Computed values

1. HfSiC2 (R3m), with +2.25% equibiaxial strain parallel to (0001) in the ordered crystal's frame: MS2 computed maximum bandgap in the neighbourhood of the Fermi energy 1.518 eV, computed E_LUMO − E_HOMO 1.518 eV
2. Ga6P5N (P31m): PBEsol harmonic average of the effective mass of holes over crystal directions 0.264 m_0, arithmetic mean of the Voigt and Reuss shear moduli 56.78 GPa, VRH Young's modulus 142.1 GPa, largest normal-mode wavenumber at the simulation cell's Brillouin-zone center 548.1 1/cm, alloy formation enthalpy from the P63mc parent compounds GaN and GaP 63.09 meV/atom, Poisson's ratio (Hill) 0.251
3. PbAs2O6 (P-31m): PBEsol cell volume per atom 12.8 Å³ per atom
4. α-Si3N4 (P31c): PBEsol ΔH_f -1.26 eV per atom; vs measured: formation enthalpy -828.9 kJ/mol (α)